Co3FeMn4 (Immm), (114) slab / DFT (r2SCAN) / surface energy 2.3 J/m2